Computed values

Compound & Symmetry & System & Functional & Remark & Result \\
\hline
half-Heusler MgNiBi & F-43m & (001) top surface, current along [110], single crystal with fully diffuse surfaces & r2SCAN + a Boltzmann size-effect model & not checked against measurements; its bulk resistivity comes from a calculation that missed its lab check & 295 K resistivity of a square nanowire, 5 nm × 5 nm cross-section 33.7 μΩ·cm; 295 K resistivity of a square nanowire, 10 nm × 10 nm cross-section 21.4 μΩ·cm; 295 K resistivity of a square nanowire, 20 nm × 20 nm cross-section 15.3 μΩ·cm \\
cubic YSn3 & - & averaged over orientations, single crystal with fully diffuse surfaces & r2SCAN+SOC + a Boltzmann size-effect model & not checked against measurements; its bulk resistivity comes from a calculation that missed its lab check; the phonons aren't converged & 295 K resistivity of a square nanowire, 5 nm × 5 nm cross-section 52.0 μΩ·cm; 295 K resistivity of a square nanowire, 10 nm × 10 nm cross-section 42.4 μΩ·cm; 295 K resistivity of a square nanowire, 20 nm × 20 nm cross-section 37.9 μΩ·cm; 295 K resistivity of a square nanowire, 50 nm × 50 nm cross-section 35.3 μΩ·cm \\
beta-MoB & Cmcm & (110) top surface, current along [001], single crystal with fully diffuse surfaces & r2SCAN + a Boltzmann size-effect model & not checked against measurements; its bulk resistivity comes from a calculation that missed its lab check & 295 K resistivity of a square nanowire, 5 nm × 5 nm cross-section 21.8 μΩ·cm; 295 K resistivity of a square nanowire, 10 nm × 10 nm cross-section 15.9 μΩ·cm; 295 K resistivity of a square nanowire, 20 nm × 20 nm cross-section 12.9 μΩ·cm \\
Ca1 Pt5 & P6/mmm & (0001) top surface, current in that plane and perpendicular to [11-20], single crystal with fully diffuse surfaces & r2SCAN + a Boltzmann size-effect model & not checked against measurements; its bulk resistivity comes from a calculation that missed its lab check & 295 K resistivity of a square nanowire, 5 nm × 5 nm cross-section 46.5 μΩ·cm; 295 K resistivity of a square nanowire, 10 nm × 10 nm cross-section 33.2 μΩ·cm; 295 K resistivity of a square nanowire, 20 nm × 20 nm cross-section 26.6 μΩ·cm \\
TiSi2-type TiGe2 & - & (110) top surface, current along [1-10], single crystal with fully diffuse surfaces, with a the shortest axis and c the longest & r2SCAN + a Boltzmann size-effect model & not checked against measurements; its bulk resistivity comes from a calculation that missed its lab check & 295 K resistivity of a square nanowire, 5 nm × 5 nm cross-section 38.5 μΩ·cm; 295 K resistivity of a square nanowire, 10 nm × 10 nm cross-section 26.4 μΩ·cm; 295 K resistivity of a square nanowire, 20 nm × 20 nm cross-section 20.2 μΩ·cm \\
epsilon-Cu3Sn & Pmmn & (100) top surface, current along [001], single crystal with fully diffuse surfaces, with the a axis shorter than b & r2SCAN + a Boltzmann size-effect model & not checked against measurements; its bulk resistivity comes from a calculation that missed its lab check & 295 K resistivity of a square nanowire, 5 nm × 5 nm cross-section 26.8 μΩ·cm; 295 K resistivity of a square nanowire, 10 nm × 10 nm cross-section 17.0 μΩ·cm; 295 K resistivity of a square nanowire, 20 nm × 20 nm cross-section 11.8 μΩ·cm \\
D022 Al3V & - & averaged over orientations, single crystal with fully diffuse surfaces, D022 structure & r2SCAN + a Boltzmann size-effect model & not checked against measurements; its bulk resistivity comes from a calculation that missed its lab check & 295 K resistivity of a square nanowire, 5 nm × 5 nm cross-section 248 μΩ·cm; 295 K resistivity of a square nanowire, 10 nm × 10 nm cross-section 148 μΩ·cm; 295 K resistivity of a square nanowire, 20 nm × 20 nm cross-section 94.8 μΩ·cm; 295 K resistivity of a square nanowire, 50 nm × 50 nm cross-section 59.6 μΩ·cm \\
rock-salt SnP & - & (001) top surface, current in that plane and perpendicular to [110], single crystal with fully diffuse surfaces & r2SCAN + a Boltzmann size-effect model & not checked against measurements; its bulk resistivity comes from a calculation that missed its lab check & 295 K resistivity of a square nanowire, 5 nm × 5 nm cross-section 28.6 μΩ·cm; 295 K resistivity of a square nanowire, 10 nm × 10 nm cross-section 18.6 μΩ·cm; 295 K resistivity of a square nanowire, 20 nm × 20 nm cross-section 13.6 μΩ·cm \\
C40 NbSi2 & P6222 & (0001) top surface, current along [11-20], single crystal with fully diffuse surfaces & r2SCAN + a Boltzmann size-effect model & not checked against measurements; its bulk resistivity comes from a calculation that missed its lab check & 295 K resistivity of a square nanowire, 5 nm × 5 nm cross-section 70.4 μΩ·cm; 295 K resistivity of a square nanowire, 10 nm × 10 nm cross-section 55.3 μΩ·cm; 295 K resistivity of a square nanowire, 20 nm × 20 nm cross-section 47.4 μΩ·cm \\
N1 Ta2 & P-3m1 & (10-11) top surface, current along [-12-10], single crystal with fully diffuse surfaces & r2SCAN + a Boltzmann size-effect model & not checked against measurements; its bulk resistivity comes from a calculation that missed its lab check & 295 K resistivity of a square nanowire, 5 nm × 5 nm cross-section 46.7 μΩ·cm; 295 K resistivity of a square nanowire, 10 nm × 10 nm cross-section 34.1 μΩ·cm; 295 K resistivity of a square nanowire, 20 nm × 20 nm cross-section 27.9 μΩ·cm \\
half-Heusler MgNiSb & - & averaged over orientations, single crystal with fully diffuse surfaces & RPBE + a Boltzmann size-effect model & not checked against measurements; its bulk resistivity comes from a calculation that missed its lab check & 295 K resistivity of a square nanowire, 5 nm × 5 nm cross-section 31.0 μΩ·cm; 295 K resistivity of a square nanowire, 10 nm × 10 nm cross-section 20.3 μΩ·cm; 295 K resistivity of a square nanowire, 20 nm × 20 nm cross-section 14.9 μΩ·cm; 295 K resistivity of a square nanowire, 50 nm × 50 nm cross-section 11.7 μΩ·cm \\
Ga3 Ni2 & P-3m1 & (10-10) top surface, current in that plane and perpendicular to [-12-10], single crystal with fully diffuse surfaces & r2SCAN + a Boltzmann size-effect model & not checked against measurements; its bulk resistivity comes from a calculation that missed its lab check & 295 K resistivity of a square nanowire, 5 nm × 5 nm cross-section 30.7 μΩ·cm; 295 K resistivity of a square nanowire, 10 nm × 10 nm cross-section 21.2 μΩ·cm; 295 K resistivity of a square nanowire, 20 nm × 20 nm cross-section 15.6 μΩ·cm \\
Ge1 Sc1 & Cmcm & averaged over orientations, single crystal with fully diffuse surfaces & RPBE + a Boltzmann size-effect model & not checked against measurements; its bulk resistivity comes from a calculation that missed its lab check & 295 K resistivity of a square nanowire, 5 nm × 5 nm cross-section 106 μΩ·cm; 295 K resistivity of a square nanowire, 10 nm × 10 nm cross-section 71.0 μΩ·cm; 295 K resistivity of a square nanowire, 20 nm × 20 nm cross-section 53.7 μΩ·cm; 295 K resistivity of a square nanowire, 50 nm × 50 nm cross-section 44.1 μΩ·cm \\
Pd1 Sc1 & Pm-3m & (111) top surface, current in that plane and perpendicular to [10-1], single crystal with fully diffuse surfaces & r2SCAN + a Boltzmann size-effect model & not checked against measurements; its bulk resistivity comes from a calculation that missed its lab check & 295 K resistivity of a square nanowire, 5 nm × 5 nm cross-section 27.5 μΩ·cm; 295 K resistivity of a square nanowire, 10 nm × 10 nm cross-section 18.4 μΩ·cm; 295 K resistivity of a square nanowire, 20 nm × 20 nm cross-section 14.1 μΩ·cm \\
Al & Fm-3m & averaged over orientations, single crystal with fully diffuse surfaces & RPBE + a Boltzmann size-effect model & not checked against measurements & 295 K resistivity of a square nanowire, 5 nm × 5 nm cross-section 12.3 μΩ·cm; 295 K resistivity of a square nanowire, 10 nm × 10 nm cross-section 7.46 μΩ·cm; 295 K resistivity of a square nanowire, 20 nm × 20 nm cross-section 4.96 μΩ·cm; 295 K resistivity of a square nanowire, 50 nm × 50 nm cross-section 3.45 μΩ·cm \\
B2 RhAl & Pm-3m & (111) top surface, current in that plane and perpendicular to [10-1], single crystal with fully diffuse surfaces & r2SCAN + a Boltzmann size-effect model & not checked against measurements; its bulk resistivity comes from a calculation that missed its lab check & 295 K resistivity of a square nanowire, 5 nm × 5 nm cross-section 32.1 μΩ·cm; 295 K resistivity of a square nanowire, 10 nm × 10 nm cross-section 19.0 μΩ·cm; 295 K resistivity of a square nanowire, 20 nm × 20 nm cross-section 12.2 μΩ·cm \\